Task: estimate the DFT-r2SCAN result for SnCrPdO6 in P4_2nm, tetragonal.
Answer: electron density-of-states effective mass 14 m₀, effective density of states in the conduction band at room temperature 1.3e+21 cm^-3, spacing of the two lowest conduction bands in the spin channel of the CBM 0.00 eV, m_h* 11 m₀, hole density-of-states effective mass 15 m₀ and hole effective density of states (Nv) at room temperature 1.4e+21 cm^-3

Q: What does DFT-r2SCAN give for Zr4Co3Si in Pm?
A: The average QTAIM charge of Zr is 1.38 e, the average QTAIM charge of Co is -1.36 e and the average QTAIM charge of Si is -1.44 e.

Task: estimate the DFT-r2SCAN result for Hf6AlN in R-3.
Answer: imaginary part of the interband dielectric function at 0.5 eV 50, imaginary part of the interband dielectric function at 0.75 eV 45, imaginary part of the interband dielectric function at 1 eV 33, imaginary part of the interband dielectric function at 1.25 eV 25, imaginary part of the interband dielectric function at 1.5 eV 25 and imaginary part of the interband dielectric function at 2 eV 19

Q: What does DFT-r2SCAN give for Pd9Si2Sb in P4/mmm?
A: The E_form is -0.37 eV atom⁻¹.

Task: estimate the r2SCAN+rVV10 result for C12H11Br2HgN9O in P-1, triclinic.
Answer: V_zz(O) -14.2 ×10²¹ V/m², quadrupole asymmetry parameter for oxygen 0.81, absolute value of the nuclear quadrupole coupling constant of oxygen 8.80 MHz and maximum oxygen nuclear quadrupole resonance (NQR) frequency 2.40 MHz

Task: estimate the DFT-r2SCAN result for GaZn16Mg2 in R3m, rhombohedral.
Answer: width of the hyperbolic frequency range 0.00 eV and mean interband ε″ (800–2500 nm) 86

Task: estimate the DFT-r2SCAN result for Pd5Ir in Cmmm, orthorhombic.
Answer: maximum ρλ over the transport axes 8.57 ×10⁻¹⁶ Ω m² and current spin polarisation P -1 %

Task: estimate the r2SCAN shifted to the HSE06 gap result for K2Cu3RhF12 in C2.
Answer: zero-frequency electronic refractive index 2.03, electronic part of the relative permittivity (ε_el) 4.12, long-wavelength Δn 0.635, birefringence (λ = 589 nm) 0.278, optical absorption edge at 1 μm⁻¹ (direct transitions only) 1.63 eV and calculated absorption threshold measured from the band-gap energy 0.01 eV